inverse spinel Mg$_{2}$SnO$_{4}$ (Imma), native O interstitial ($\mathrm{O_{i}}$), optimal growth conditions for forming the defect | r2SCAN with HSE06 band edges (remark: further charges may be stable) | defect formation energy at the valence band maximum (q = +1) 1.53 eV | defect formation energy at the valence band maximum (q = 0) 3.03 eV | defect formation energy at the valence band maximum (q = -1) 6.84 eV | defect formation energy at the valence band maximum (q = -2) 10.79 eV
SbAs$_{3}$Se$_{6}$ (P2$_{1}$/m), F substitutional on Se ($\mathrm{F_{Se}}$), Wyckoff site 2e at 0.98, 0.25, 0.63, growth conditions giving the lowest defect formation energy | r2SCAN+rVV10 with HSE06 band edges | defect formation energy at the valence band maximum (q = +1) 0.21 eV | defect formation energy at the valence band maximum (q = 0) 1.11 eV | defect formation energy at the valence band maximum (q = -1) 1.56 eV